{"formula": "NiFeSb₄", "sg": "P2/m, No. 10", "xc": "r²SCAN", "intraband plasma frequency [eV]": 3.17, "RMS Fermi velocity [×10⁵ m/s]": 5.89, "figure of merit ρ_0λ [×10⁻¹⁶ Ω m²]": 30.8, "minimum plasma energy ħω_p [eV]": 1.45, "largest intraband plasma frequency [eV]": 4.93, "resistivity × MFP along the best axis [×10⁻¹⁶ Ω m²]": 13.8}
{"formula": "YPm₄Ce₃N₈", "sg": "R3̄m, No. 166", "xc": "r²SCAN", "intraband plasma frequency [eV]": 2.31, "RMS Fermi velocity [×10⁵ m/s]": 3.12, "figure of merit ρ_0λ [×10⁻¹⁶ Ω m²]": 34.2, "minimum plasma energy ħω_p [eV]": 2.08, "largest intraband plasma frequency [eV]": 2.42, "resistivity × MFP along the best axis [×10⁻¹⁶ Ω m²]": 31.7}
{"formula": "koutekite (Cu₅As₂)", "xc": "r²SCAN", "intraband plasma frequency [eV]": 4.78, "RMS Fermi velocity [×10⁵ m/s]": 6.37, "figure of merit ρ_0λ [×10⁻¹⁶ Ω m²]": 14.3, "minimum plasma energy ħω_p [eV]": 4.65, "largest intraband plasma frequency [eV]": 4.87, "resistivity × MFP along the best axis [×10⁻¹⁶ Ω m²]": 13.4}
{"formula": "Hf2NbSn", "sg": "P4/mmm", "xc": "r²SCAN", "intraband plasma frequency [eV]": 3.87, "RMS Fermi velocity [×10⁵ m/s]": 4.43, "figure of merit ρ_0λ [×10⁻¹⁶ Ω m²]": 15.2, "minimum plasma energy ħω_p [eV]": 3.81, "largest intraband plasma frequency [eV]": 3.90, "resistivity × MFP along the best axis [×10⁻¹⁶ Ω m²]": 15.1}
{"formula": "Pd₇HfGe₂", "sg": "I4/mmm, No. 139", "xc": "r²SCAN", "intraband plasma frequency [eV]": 4.19, "RMS Fermi velocity [×10⁵ m/s]": 7.15, "figure of merit ρ_0λ [×10⁻¹⁶ Ω m²]": 20.8, "minimum plasma energy ħω_p [eV]": 3.48, "largest intraband plasma frequency [eV]": 4.50, "resistivity × MFP along the best axis [×10⁻¹⁶ Ω m²]": 17.8}
{"formula": "Y4CuSe3", "sg": "Cmmm", "xc": "r²SCAN", "intraband plasma frequency [eV]": 2.81, "RMS Fermi velocity [×10⁵ m/s]": 3.39, "figure of merit ρ_0λ [×10⁻¹⁶ Ω m²]": 23.9, "minimum plasma energy ħω_p [eV]": 2.58, "largest intraband plasma frequency [eV]": 3.00, "resistivity × MFP along the best axis [×10⁻¹⁶ Ω m²]": 22.0}
{"formula": "Ir₂CsAs₂", "sg": "I4/mmm, No. 139", "xc": "r²SCAN", "intraband plasma frequency [eV]": 3.30, "RMS Fermi velocity [×10⁵ m/s]": 6.37, "figure of merit ρ_0λ [×10⁻¹⁶ Ω m²]": 28.9, "minimum plasma energy ħω_p [eV]": 1.59, "largest intraband plasma frequency [eV]": 3.89, "resistivity × MFP along the best axis [×10⁻¹⁶ Ω m²]": 20.8}
{"formula": "LaN₂", "sg": "C2/c, No. 15", "xc": "r²SCAN", "intraband plasma frequency [eV]": 4.85, "RMS Fermi velocity [×10⁵ m/s]": 5.11, "figure of merit ρ_0λ [×10⁻¹⁶ Ω m²]": 11.2, "minimum plasma energy ħω_p [eV]": 2.86, "largest intraband plasma frequency [eV]": 5.75, "resistivity × MFP along the best axis [×10⁻¹⁶ Ω m²]": 8.09}
{"formula": "AuPt₂La₆N", "sg": "P2₁/c, No. 14", "xc": "r²SCAN", "intraband plasma frequency [eV]": 1.77, "RMS Fermi velocity [×10⁵ m/s]": 2.01, "figure of merit ρ_0λ [×10⁻¹⁶ Ω m²]": 34.3, "minimum plasma energy ħω_p [eV]": 1.61, "largest intraband plasma frequency [eV]": 1.98, "resistivity × MFP along the best axis [×10⁻¹⁶ Ω m²]": 29.0}
{"formula": "Pt₁₂Mg₃Sb", "sg": "P4/mmm, No. 123", "xc": "r²SCAN", "intraband plasma frequency [eV]": 4.03, "RMS Fermi velocity [×10⁵ m/s]": 3.66, "figure of merit ρ_0λ [×10⁻¹⁶ Ω m²]": 12.2, "minimum plasma energy ħω_p [eV]": 3.02, "largest intraband plasma frequency [eV]": 4.44, "resistivity × MFP along the best axis [×10⁻¹⁶ Ω m²]": 10.1}
{"formula": "CaZnIn4", "sg": "Cmcm", "xc": "r²SCAN", "intraband plasma frequency [eV]": 5.22, "RMS Fermi velocity [×10⁵ m/s]": 8.22, "figure of merit ρ_0λ [×10⁻¹⁶ Ω m²]": 16.1, "minimum plasma energy ħω_p [eV]": 4.98, "largest intraband plasma frequency [eV]": 5.61, "resistivity × MFP along the best axis [×10⁻¹⁶ Ω m²]": 14.8}
{"formula": "SrMgZn2Ge2", "sg": "P-3m1", "xc": "r²SCAN", "intraband plasma frequency [eV]": 1.79, "RMS Fermi velocity [×10⁵ m/s]": 4.47, "figure of merit ρ_0λ [×10⁻¹⁶ Ω m²]": 76.7, "minimum plasma energy ħω_p [eV]": 1.07, "largest intraband plasma frequency [eV]": 2.06, "resistivity × MFP along the best axis [×10⁻¹⁶ Ω m²]": 59.1}
{"formula": "Ga₃Zn₂Mg₃", "sg": "Cmcm, No. 63", "xc": "r²SCAN", "intraband plasma frequency [eV]": 5.81, "RMS Fermi velocity [×10⁵ m/s]": 8.92, "figure of merit ρ_0λ [×10⁻¹⁶ Ω m²]": 13.9, "minimum plasma energy ħω_p [eV]": 4.82, "largest intraband plasma frequency [eV]": 6.29, "resistivity × MFP along the best axis [×10⁻¹⁶ Ω m²]": 11.6}
{"formula": "Ni₃Si", "sg": "Pmmn, No. 59", "xc": "r²SCAN", "intraband plasma frequency [eV]": 4.63, "RMS Fermi velocity [×10⁵ m/s]": 4.08, "figure of merit ρ_0λ [×10⁻¹⁶ Ω m²]": 9.66, "minimum plasma energy ħω_p [eV]": 4.18, "largest intraband plasma frequency [eV]": 4.99, "resistivity × MFP along the best axis [×10⁻¹⁶ Ω m²]": 8.26}
{"formula": "PdAgTe₄", "sg": "P2/m, No. 10", "xc": "r2SCAN+rVV10", "intraband plasma frequency [eV]": 5.48, "RMS Fermi velocity [×10⁵ m/s]": 8.04, "figure of merit ρ_0λ [×10⁻¹⁶ Ω m²]": 14.0, "minimum plasma energy ħω_p [eV]": 3.58, "largest intraband plasma frequency [eV]": 6.36, "resistivity × MFP along the best axis [×10⁻¹⁶ Ω m²]": 10.9}
{"formula": "PbZnYb", "sg": "P6₃mc, No. 186", "xc": "r²SCAN", "intraband plasma frequency [eV]": 2.28, "RMS Fermi velocity [×10⁵ m/s]": 4.48, "figure of merit ρ_0λ [×10⁻¹⁶ Ω m²]": 45.3, "minimum plasma energy ħω_p [eV]": 1.49, "largest intraband plasma frequency [eV]": 2.59, "resistivity × MFP along the best axis [×10⁻¹⁶ Ω m²]": 36.5}